At the HSE06 level, a neutral Pd-on-Zr antisite defect in Pd₂PtZr in P4/mmm, No. 123 (32-atom supercell, elemental reference states) (remark: doubtful: it includes the strain energy of another functional's geometry) shows a defect formation energy of 2.97 eV.
At the r2SCAN level, Cu₂GeTe₄Tl₂ (110) in Fmm2, No. 42 (12.4 Å thick layer) shows an electron affinity of 4.27 eV.
According to PBEsol+DMFT, substitutional vanadium on the Ga site in Ga₄Mn in R3̄m, No. 166 (1-in-24 replacement) has a largest lasting moment of a d shell in the paramagnet of 0.502 μB and a largest instantaneous moment of a d shell of 1.960 μB.
According to r2SCAN, NV₂Zn (112̄0) in R3̄m, No. 166 (4.3 Å thick layer) has a surface energy of 2.35 J/m².
At the HISS level, K₂PtTe₂ in C2/m, No. 12 shows a theoretical widest gap near the Fermi level of 1.702 eV and a theoretical gap between filled and empty levels of 1.702 eV.
According to HSE06, a neutral interstitial N atom in Pd₁₂Sr in Immm, No. 71 (26-atom simulation cell, Pd-rich chemical potentials) (remark: doubtful: it includes the strain energy of another functional's geometry) has a defect formation energy of 1.34 eV.
At the HSE12s level, Mg₆Sr₂Zn₃ (101̄0) in P6̄2m, No. 189 (22.1 Å thick layer) (remark: doubtful) shows a density of states within about 0.2 eV of the Fermi level of 0.531 states/eV per atom.
At the HSE06 level, a (112̄0)-oriented film of CuPt₂Sc₄Zn (~9 Å thick ({110} of the parent cubic lattice), outermost Cu replaced by Fe) shows a density of states within about 0.2 eV of the Fermi level of 0.639 states/eV per atom.
At the PBEsol level, B₃W₂ (100) in Imm2, No. 44 (9.1 Å thick layer) shows a work function of 5.14 eV.
At the PET-OMat-S (machine-learned potential) level, MoNi₂Zn in P4/mmm, No. 123 shows an elastic constant C44 of 121.7 GPa, a Poisson's ratio (Hill average) of 0.304, a longitudinal speed of sound in a polycrystal of 5.685 km/s, a transverse speed of sound in a polycrystal of 3.014 km/s and an elastic Debye temperature of 431.2 K.
According to r2SCAN, F₆PbPt in R3̄m, No. 166 has a volume of 13.6 Å³ per atom.
According to r2SCAN, V3Ru5 in Pbam has an energy of formation of -0.29 eV per atom.
At the r2SCAN+D3(BJ)-ATM level, Si₆TaVW (010) in Fmm2, No. 42 (4.0 Å thick layer) shows a density of states within about 0.2 eV of the Fermi level of 0.942 states/eV per atom.
At the PBEsol level, Al₆MnSi₂ (101̄0) in P6̄2m, No. 189 (5.9 Å thick layer) shows a mean distance to the nearest neighbour of 2.510 Å, a distance between the film's outermost nuclei of 4.143 Å and a shortest distance between two atoms of 2.444 Å.
According to DD-RSH-CAM, substitutional Se on the O site (next to 2 Ba and 4 Sr) in BaO₅Sr₄ in C2/m, No. 12 (10% Se substitution) has a theoretical widest gap near the Fermi level of 5.305 eV and a theoretical gap between filled and empty levels of 5.305 eV.
According to rVV10, Mo₂Se₂Te₄W in P3m1, No. 156 has a theoretical widest gap near the Fermi level of 0.545 eV and a theoretical gap between filled and empty levels of 0.545 eV.